With HSE06, we obtain for tetragonal K$_{2}$O$_{4}$RbRe (I-4, no. 82) a ΔH$_{f}$ of -1.65 eV atom⁻¹.
With r2SCAN, we obtain for ZrAuGa (P63/mmc) a ΔH$_{f}$ of -0.64 eV atom⁻¹.
With r2SCAN+SOC, we obtain for trigonal Al$_{2}$Ga$_{2}$P$_{3}$Sb (P3m1, no. 156) (remark: doubtful: it includes the strain energy of another functional's geometry) a ΔH$_{f}$ of -0.48 eV atom⁻¹.
With HSE06, we obtain for monoclinic HfN$_{4}$ScTi$_{2}$ (P2/m, no. 10) (remark: doubtful: it includes the strain energy of another functional's geometry) a ΔH$_{f}$ of -1.88 eV atom⁻¹.
With PBEsol, we obtain for cubic Hg$_{3}$S$_{4}$Zn (P-43m, no. 215) a ΔH$_{f}$ of -0.35 eV atom⁻¹.
Calculations on rhombohedral Ca$_{2}$Ga$_{3}$Mg (R-3m, no. 166) with PBEsol yield a ΔH$_{f}$ of -0.42 eV atom⁻¹.
Calculations on hexagonal AsCs$_{4}$Na$_{2}$P (P-6m2, no. 187) with PBEsol yield a ΔH$_{f}$ of -0.30 eV atom⁻¹.
Calculations on rhombohedral CdCl$_{6}$CsRbSn (R3, no. 146) with vdW-DF3-opt2 yield a ΔH$_{f}$ of -1.64 eV atom⁻¹.
With PET-OMat-S (machine-learned potential), we obtain for trigonal AlIn$_{5}$N$_{3}$P$_{3}$ (P3m1, no. 156) a ΔH$_{f}$ of -0.08 eV atom⁻¹.
Calculations on rhombohedral N$_{2}$ScTa (R3m, no. 160) with OFR2 yield a ΔH$_{f}$ of -1.79 eV atom⁻¹.
With PET-OMAD-S (machine-learned potential), we obtain for triclinic OsP$_{4}$Si$_{4}$ (P1, no. 1) a ΔH$_{f}$ of -0.37 eV atom⁻¹.
Calculations on tetragonal Mg$_{3}$Se$_{4}$Zn (P4/mmm, no. 123) with LAK yield a ΔH$_{f}$ of -1.11 eV atom⁻¹.
Calculations on rhombohedral Al$_{4}$As$_{3}$GaSb$_{2}$ (R3m, no. 160) with HSE06 (remark: doubtful: it includes the strain energy of another functional's geometry) yield a ΔH$_{f}$ of -0.44 eV atom⁻¹.
Calculations on monoclinic Ca$_{6}$O$_{2}$Se$_{3}$ (C2/m, no. 12) with LDA (remark: doubtful: it includes the strain energy of another functional's geometry) yield a ΔH$_{f}$ of -2.14 eV atom⁻¹.
With PET-OMat-S (machine-learned potential), we obtain for Al7N3Sb4 (R3) a ΔH$_{f}$ of -0.35 eV atom⁻¹.
With TM, we obtain for LiMgPtP (F-43m) a ΔH$_{f}$ of -0.51 eV atom⁻¹.
Calculations on hexagonal RbScTe$_{2}$ (P6$_{3}$/mmc, no. 194) with PBEsol yield a ΔH$_{f}$ of -1.24 eV atom⁻¹.
Calculations on Ti3Ru (P4/mmm) with rVV10 yield a ΔH$_{f}$ of -0.35 eV atom⁻¹.
With HSE06, we obtain for tetragonal Ga$_{4}$Si (I4/m, no. 87) a ΔH$_{f}$ of 0.22 eV atom⁻¹.
With optB86b-vdW, we obtain for PbCd2SeTe2 (P3m1) (remark: doubtful: it includes the strain energy of another functional's geometry) a ΔH$_{f}$ of -0.38 eV atom⁻¹.
With MACE-MPA-0 (machine-learned potential), we obtain for monoclinic AlAs$_{2}$GaInSb (Cm, no. 8) a ΔH$_{f}$ of -0.23 eV atom⁻¹.
With BLYP+D3(BJ), we obtain for tetragonal Hg$_{4}$MgTe$_{5}$ (I-4m2, no. 119) a ΔH$_{f}$ of -0.24 eV atom⁻¹.
With LDA, we obtain for hexagonal Cu$_{4}$Ge$_{2}$Zr$_{3}$ (P-62m, no. 189) a ΔH$_{f}$ of -0.54 eV atom⁻¹.
Calculations on In5GaTe4 (C2/m) with MACE-MPA-0 (machine-learned potential) yield a ΔH$_{f}$ of -0.27 eV atom⁻¹.
With PET-OMat-S (machine-learned potential), we obtain for MgLa2 (I4/mmm) a ΔH$_{f}$ of -0.05 eV atom⁻¹.
Calculations on SrAl4 (I4/mmm) with TPSS (remark: doubtful: it includes the strain energy of another functional's geometry) yield a ΔH$_{f}$ of -0.19 eV atom⁻¹.
With HSE06, we obtain for tetragonal CdMg$_{6}$Se$_{8}$Zn (P4/mmm, no. 123) a ΔH$_{f}$ of -1.19 eV atom⁻¹.
Calculations on orthorhombic Cd3SeSTe (C222_1) with HSE06 yield a ΔH$_{f}$ of -0.69 eV atom⁻¹.
With SCAN+rVV10, we obtain for tetragonal ZnTiN$_{2}$ (zinc titanium nitride) (I-42d, no. 122) (remark: doubtful: it includes the strain energy of another functional's geometry) a ΔH$_{f}$ of -1.11 eV atom⁻¹.
Calculations on tetragonal BaIn$_{2}$Se$_{4}$ (I422, no. 97) with r2SCAN+SOC yield a ΔH$_{f}$ of -1.24 eV atom⁻¹.
Calculations on cubic In$_{8}$Ni$_{3}$Pd (Pm-3m, no. 221) with HSE06 yield a ΔH$_{f}$ of -0.29 eV atom⁻¹.
With LDA, we obtain for trigonal GeNaSb (P3m1, no. 156) a ΔH$_{f}$ of -0.17 eV atom⁻¹.